DFT results

| crystal | system | functional | remark | mean bond length ⟨r⟩ of the stretching bonds [Å] |
|---|---|---|---|---|
| clean Si(100)-p(2×2) with buckled dimers | band of the symmetric Si-C stretch of CH3 bonded to Si (one mode per cell) at the reacting site after the step SiMe3(NMe2) → SiMe3* + NMe2*, 1.2 nm² cell | rev-vdW-DF2 | the product may have lower forms | 1.886 |
| low-cristobalite SiO2(101) (single-silanol coverage: 4.9 nm⁻²) | band of the O-H stretch of hydrogen-bonded OH bonded to Si (the lower in wavenumber of 2 such; one mode per cell) at the reacting site after the step O-H* + Mo(NtBu)2(NMe2)2 → O-Mo(NtBu)2(NMe2)* + HNMe2, 1.6 nm² cell | rev-vdW-DF2 | the product may have lower forms | 1.009 |